m-hafnia, pair made of a Sc-on-Hf substitution and a C-on-O substitution, charge +1, spin 1, on the O site with 3 Hf at a mean 2.08 Å, about C1 symmetry, nucleus: Hf with 7 O at 2.03 to 2.32 Å, 3.16 Å from the atom with the most spin
functional: DD-PBE0 on HSE06 geometries
remark: the ground state is unsure; the isotropic part lacks core polarization
isotropic hyperfine coupling constant of ¹⁷⁷Hf: 17.2 MHz
¹⁷⁷Hf anisotropic hyperfine parameter b (A∥ = a + 2b): 1.20 MHz